Computed values

With DFT (PBE), we obtain for PtMgLa2Ge2 (space group P3m1, No. 156) a ρ_calc of 7.28 g cm⁻³, an E_hull (compound itself excluded from the hull) of 32 meV per atom, an atomisation energy per atom of 4.68 eV per atom and a DOS(EF) of 0.13 per eV per atom.